[HSE06 on r²SCAN geometries] amorphous InGaZnO4, O atom (bonded to 3 In and 1 Ga; 3.05 Å from the defect) at an O vacancy holding one H (charge -1; as H on metal; the missing O was bonded to 1 In and 3 Zn; nearest metals In at 1.4 Å, Zn at 2.2 Å, Zn at 2.4 Å, Zn at 3.0 Å and In at 3.2 Å) (remark: such values missed their lab check; a learned potential made the glass; metals trap two of the electrons, and in HSE06 such forms are almost never as stable as charge +1; includes a lasting rearrangement of the glass): quadrupole coupling C_Q of ¹⁷O = -2.73 MHz